First-principles data

4H-SiC [P63mc], O migration by the interstitial mechanism, path: the lowest for long-range travel within one plane, charge 0 / r2SCAN (remark: not checked against measurements) / migration barrier 2.88 eV